Computed values

compound	symmetry	method	DFT+Hubbard-I bandgap, when zero or bounded by a 4f state [eV]
PrSbTe	P4/nmm	PBEsol with Hubbard-I f levels	0.00
PrMgGa3	Cmcm	PBEsol with Hubbard-I f levels	0.00